{"compound": "AlPS4", "space_group": "I-4", "method": "DFT-HSE06", "net magnetic moment μ [μ_B/atom]": 0.00}